Computed values

HSE06 gives a neutral manganese vacancy (V_Mn) in monoclinic Li2ScMnSe4 (space group P2/m, monoclinic) (32-atom cell) an average DOS within approximately ±0.4 eV of the Fermi level of 0.155 states/eV per atom, a spin polarisation near the Fermi level of 69.90 %, a total spin moment per cell of 9 μ_B and a highest spin moment of any atom of 4.021 μ_B. rev-vdW-DF2 predicts that tetragonal TiNbTe (space group P4/nmm, tetragonal) has an average DOS within approximately ±0.4 eV of the Fermi level of 0.772 states/eV per atom. r2SCAN predicts that nitrogen-site sulfur (S_N) (site 2 of 2) in monoclinic ScTi5N6 (space group C2/m, monoclinic) (1 in 24) has an average DOS within approximately ±0.4 eV of the Fermi level of 0.383 states/eV per atom. r2SCAN gives Hf2Ta2SSe7 (space group P3m1) an average DOS within approximately ±0.4 eV of the Fermi level of 0.344 states/eV per atom. r2SCAN+SOC predicts that a neutral carbon vacancy (Vac_C) (site 4 of 5) in rhombohedral Ta3TiVC5 (space group R3m, rhombohedral) (40-atom cell) (remark: doubtful: the cells may differ in a second way, such as a distortion that only some of them made, so their differences needn't come from the stated change) has an average DOS within approximately ±0.4 eV of the Fermi level of 0.348 states/eV per atom. r2SCAN+rVV10 gives gold-site indium (In_Au) (site 2 of 3) in orthorhombic La2Au4AgGa3 (space group C222, orthorhombic) (1 in 12) an average DOS within approximately ±0.4 eV of the Fermi level of 0.514 states/eV per atom. rev-vdW-DF2 predicts that La2Ir4GaSi3 (space group C222) has an average DOS within approximately ±0.4 eV of the Fermi level of 0.540 states/eV per atom. PBEsol predicts that Sn substituting for In in Pd2InGa (space group P4/mmm) (1 in 8) has an average DOS within approximately ±0.4 eV of the Fermi level of 0.326 states/eV per atom. r2SCAN+SOC predicts that hafnium-site tantalum (Ta_Hf) in tetragonal HfNi2ZnAl4 (space group I4/mmm, tetragonal) (1 in 4) has an average DOS within approximately ±0.4 eV of the Fermi level of 0.347 states/eV per atom. r2SCAN predicts that titanium-site scandium (Sc_Ti) (11-fold site) in orthorhombic TiMnGe (space group Ima2, orthorhombic) (1 in 12) (remark: doubtful) has an average DOS within approximately ±0.4 eV of the Fermi level of 0.440 states/eV per atom, a spin polarisation near the Fermi level of 2.41 %, a total spin moment per cell of 31.26 μ_B and a highest spin moment of any atom of 3.509 μ_B. HSE06 predicts that tetragonal NbPd9Al2 (space group P4/mmm, tetragonal) has an average DOS within approximately ±0.4 eV of the Fermi level of 0.277 states/eV per atom. r2SCAN gives Zn substituting for Pd (next to 6 Hg and 3 La) in LaPdHg (space group P31m) (1 in 9) an average DOS within approximately ±0.4 eV of the Fermi level of 0.654 states/eV per atom. r2SCAN+rVV10 gives sulfur-site chlorine (Cl_S) (site 1 of 3) in trigonal HfSnS3Te (space group P3m1, trigonal) (1 in 12) an average DOS within approximately ±0.4 eV of the Fermi level of 0.385 states/eV per atom. HISS predicts that hexagonal La2PdAs2 (space group P6_3/mmc, hexagonal) has an average DOS within approximately ±0.4 eV of the Fermi level of 0.131 states/eV per atom. HISS gives rhombohedral Y8GaGe3Te4 (space group R-3m, rhombohedral) an average DOS within approximately ±0.4 eV of the Fermi level of 0.285 states/eV per atom. r2SCAN gives hexagonal ZrRh3Ge2 (space group P6_3/mmc, hexagonal) an average DOS within approximately ±0.4 eV of the Fermi level of 0.322 states/eV per atom.